Computed values

| crystal | space group | case | functional | D(E) averaged from about 0.4 eV below to about 0.4 eV above EF [states/eV per atom] |
|---|---|---|---|---|
| ZnAl2B6 | P6/mmm | P6/mmm order with 50% unlike pairs | DFT-r2SCAN | 0.098 |